r²SCAN gives RbBaHf6N9 [P312] a density of 9.32 g/cm³, an energy above competing phases of -17 meV/atom and a cohesive energy of 6.65 eV/atom. r2SCAN+rVV10 gives Hg8AlSi2AsTe16 [P-4] a density of 6.99 g/cm³, a cohesive energy of 2.37 eV/atom and a states at Fermi level of 0.019 per eV per atom. r²SCAN gives HfMoC2 [P6_3/mmc] a density of 11.08 g/cm³, a cohesive energy of 7.44 eV/atom and a states at Fermi level of 0.028 per eV per atom. r2SCAN+rVV10 gives NaSi4As5 [P2_1/m] a density of 3.54 g/cm³, an energy above competing phases of 74 meV/atom and a cohesive energy of 3.71 eV/atom. r²SCAN gives ReBeCN [P6_3mc] a density of 10.18 g/cm³ and a cohesive energy of 5.98 eV/atom. r²SCAN predicts that Pt6SnTe [I4mm] has a density of 16.70 g/cm³, a cohesive energy of 5.17 eV/atom and a states at Fermi level of 0.31 per eV per atom. r²SCAN predicts that ScHf2Ti6N11 [Cm] has a density of 6.32 g/cm³, a cohesive energy of 6.69 eV/atom and a states at Fermi level of 0.241 per eV per atom. r²SCAN gives Pb(CO3)2 [Pa-3] a density of 4.78 g/cm³, an energy above competing phases of 67 meV/atom and a cohesive energy of 5.12 eV/atom. r2SCAN+U predicts that monoclinic tungsten dioxide has a density of 10.56 g/cm³. Measurements on WO2 (P21/c) find a density of 11.05 g/cm³. r2SCAN+rVV10 predicts that Ba2AgAsS [P6_3/mmc] has a density of 5.51 g/cm³, an energy above competing phases of 5 meV/atom and a cohesive energy of 4.29 eV/atom. r2SCAN+rVV10 gives NaSn2Sb2 [R3m] a density of 5.47 g/cm³, an energy above competing phases of 42 meV/atom, a cohesive energy of 2.89 eV/atom and a states at Fermi level of 0.40 per eV per atom. r²SCAN predicts that CaCo2Ge2 [I4/mmm] has a density of 6.29 g/cm³, an energy above competing phases of -54 meV/atom, a cohesive energy of 4.26 eV/atom and a states at Fermi level of 0.35 per eV per atom. r²SCAN predicts that CoNi12Ga2Sb [P4/mmm] has a density of 9.36 g/cm³, an energy above competing phases of 25 meV/atom, a cohesive energy of 4.45 eV/atom and a states at Fermi level of 0.85 per eV per atom. r²SCAN predicts that ZrCu2Zn3 [P6/mmm] has a density of 7.91 g/cm³, a cohesive energy of 3.22 eV/atom and a states at Fermi level of 0.305 per eV per atom. r²SCAN predicts that thallium(I) oxide [Immm] has a density of 8.48 g/cm³, an energy above competing phases of 164 meV/atom and a cohesive energy of 2.82 eV/atom. In the lab, Tl2O (R-3m) shows a cohesive energy of 2.69 eV per atom (heats of formation). In the lab, Tl2O (rhombohedral, R-3m) shows a density of 10.36 g/cm³. r2SCAN+U predicts that V4O9 [Pbcn] has a density of 3.31 g/cm³ and an energy above competing phases of 7 meV/atom. As measured, V4O9 (orthorhombic, Pnma) has a density of 3.77 g/cm³ (X-ray density). r²SCAN predicts that lead sesquioxide [P2_1/c] has a density of 9.82 g/cm³, an energy above competing phases of 9 meV/atom and a cohesive energy of 3.93 eV/atom. Experimentally, Pb2O3 (P21/c) has a density of 10.05 g/cm³ (monoclinic). r²SCAN predicts that OsGa2 [Fddd] has a density of 12.91 g/cm³, an energy above competing phases of 60 meV/atom and a cohesive energy of 4.80 eV/atom. r²SCAN predicts that NiPSe [Pbca] has a density of 5.92 g/cm³, an energy above competing phases of 52 meV/atom, a cohesive energy of 3.85 eV/atom and a states at Fermi level of 0.59 per eV per atom. r²SCAN predicts that Pt6Pb2Si [P-62m] has a density of 16.94 g/cm³, an energy above competing phases of 172 meV/atom, a cohesive energy of 5.17 eV/atom and a states at Fermi level of 0.23 per eV per atom. r²SCAN gives Ti4Pt2C3 [P-3m1] a density of 9.41 g/cm³, a cohesive energy of 6.79 eV/atom and a states at Fermi level of 0.316 per eV per atom. r2SCAN+rVV10 predicts that K2PbHgTe4 [I-42m] has a density of 6.10 g/cm³, an energy above competing phases of 70 meV/atom and a cohesive energy of 2.59 eV/atom. r²SCAN predicts that cubic quadruple perovskite CaMn7O12 has a density of 5.14 g/cm³, an energy above competing phases of -8 meV/atom, a cohesive energy of 5.17 eV/atom and a states at Fermi level of 0.13 per eV per atom. r2SCAN+rVV10 predicts that MgIn3Te4 [Pm-3m] has a density of 6.32 g/cm³, an energy above competing phases of 66 meV/atom, a cohesive energy of 2.99 eV/atom and a states at Fermi level of 0.31 per eV per atom.